| Crystal | Space group | Method | Result |
|---|---|---|---|
| Rb3KS2 | P-4m2 | r²SCAN+rVV10 | √⟨u²⟩ per Cartesian component for Rb at 0 K 0.055 Å; √⟨u²⟩ per Cartesian component for K at 0 K 0.068 Å; √⟨u²⟩ per Cartesian component for S at 0 K 0.064 Å |
| CuAlBr4 | P-42c | r²SCAN+rVV10 | √⟨u²⟩ per Cartesian component for Cu at 0 K 0.061 Å; √⟨u²⟩ per Cartesian component for Al at 0 K 0.055 Å; √⟨u²⟩ per Cartesian component for Br at 0 K 0.054 Å |